CrCu2Se4 [I-42m] by HSE06 → calculated maximum bandgap in the neighbourhood of the Fermi energy 0.868 eV, calculated highest occupied to lowest unoccupied eigenvalue gap 0.868 eV
YInAlN3 [P21], neutral Al-on-Y antisite, 36-atom cell by r2SCAN+D3(BJ) → calculated maximum bandgap in the neighbourhood of the Fermi energy 2.205 eV, calculated highest occupied to lowest unoccupied eigenvalue gap 2.205 eV
InMoMg2O6 [R3] by r2SCAN+D3(BJ)-ATM → calculated maximum bandgap in the neighbourhood of the Fermi energy 2.406 eV, calculated highest occupied to lowest unoccupied eigenvalue gap 0.000 eV
Sc4InAlN6 [Pmm2], Sn substituting for In, 1 in 4 by HSE06 → calculated maximum bandgap in the neighbourhood of the Fermi energy 1.601 eV, calculated highest occupied to lowest unoccupied eigenvalue gap 0.000 eV
CdGeTeO6 [P312], neutral V_O, 27 atoms/cell by PBEsol → calculated maximum bandgap in the neighbourhood of the Fermi energy 1.545 eV, calculated highest occupied to lowest unoccupied eigenvalue gap 1.545 eV
Zn4Mg2S5Se [Cm], neutral V_Mg (site 1 of 2), 36 atoms/cell by PBEsol (remark: doubtful: the moment doesn't fit the electron count, so bands are partly filled on this k-mesh) → calculated maximum bandgap in the neighbourhood of the Fermi energy 2.111 eV, calculated highest occupied to lowest unoccupied eigenvalue gap 0.000 eV
beta-FeSO4, neutral V_O (1-fold site), 48 atoms/cell by HSE06 → calculated maximum bandgap in the neighbourhood of the Fermi energy 3.637 eV, calculated highest occupied to lowest unoccupied eigenvalue gap 3.637 eV, total spin moment m_s of the cell 32 μB, maximum spin magnetic moment on a single atom 3.574 μB
TlGeSbBr6 [P312], neutral Cu_i, 27 atoms/cell by r²SCAN → calculated maximum bandgap in the neighbourhood of the Fermi energy 1.006 eV, calculated highest occupied to lowest unoccupied eigenvalue gap 0.000 eV
CdBeGe2P4 [I-4] by HISS+SOC → calculated maximum bandgap in the neighbourhood of the Fermi energy 2.067 eV, calculated highest occupied to lowest unoccupied eigenvalue gap 2.067 eV
TaCl4 [C2/m], neutral V_Cl (site 3 of 3), 40 atoms/cell by HSE06+D3(BJ) → calculated maximum bandgap in the neighbourhood of the Fermi energy 1.085 eV, calculated highest occupied to lowest unoccupied eigenvalue gap 0.875 eV, total spin moment m_s of the cell 1 μB, maximum spin magnetic moment on a single atom 0.433 μB
CaMg2Al2N4 [Cm], O substituting for N (site 3 of 4), 5% O by r²SCAN → calculated maximum bandgap in the neighbourhood of the Fermi energy 2.522 eV, calculated highest occupied to lowest unoccupied eigenvalue gap 0.000 eV
post-perovskite ZnNaF3, neutral H_i, 30 atoms/cell by PBEsol → calculated maximum bandgap in the neighbourhood of the Fermi energy 3.698 eV, calculated highest occupied to lowest unoccupied eigenvalue gap 0.000 eV